- amorphous indium-gallium oxide (3:1 In:Ga), O atom (bonded to 3 In; 2.72 Å from the defect) at an O vacancy holding one H (charge -1; as H on metal; the missing O was bonded to 3 In and 1 Ga; nearest metals In at 2.1 Å, Ga at 2.2 Å, In at 2.5 Å, In at 2.7 Å and In at 3.7 Å): LAK on r2SCAN geometries (remark: such values missed their lab check; a learned potential made the glass; it may ionize in a larger cell; metals trap two of the electrons, and in HSE06 such forms are almost never as stable as charge +1) C_Q(¹⁷O) 5.19 MHz
- a-Ga2O3, O atom (bonded to 3 Ga at 1.83 to 1.93 Å) (the higher in coupling of 2 such), quenched sample no. 2, free of defects: r2SCAN (remark: such values missed their lab check; a learned potential made the glass) C_Q(¹⁷O) 6.47 MHz, electric field gradient asymmetry parameter 0.35
- InGaZnO4 (amorphous, low density, 5.24 g/cm³), O atom (bonded to 1 In, 1 Ga and 1 Zn at 1.82 to 2.06 Å), quenched sample no. 1, free of defects: LAK on r2SCAN geometries (remark: such values missed their lab check; a learned potential made the glass) C_Q(¹⁷O) 5.02 MHz
- amorphous indium gallium zinc oxide with an atomic ratio of In:Ga:Zn = 2:1:1, O atom (bonded to 2 In and 1 Zn; 3.46 Å from the defect) at interstitial H (charge -1; as a hydroxyl; nearest metals Zn at 2.5 Å, Ga at 2.8 Å, In at 2.8 Å, In at 3.0 Å and In at 3.0 Å): r2SCAN (remark: such values missed their lab check; a learned potential made the glass; it may ionize in a larger cell; metals trap two of the electrons, and in HSE06 such forms are almost never as stable as charge +1; the sign means little, as η is near 1) C_Q(¹⁷O) -4.75 MHz, electric field gradient asymmetry parameter 0.98